First-principles data

Mg2TaVO6 (space group R3) by r2SCAN+U → shear modulus of elasticity 85.0 GPa, Young's modulus 222 GPa, Poisson's ratio (μ) 0.30, crystallographic density Dx 5.91 g/cc, bulk modulus 189 GPa, universal anisotropy 0.23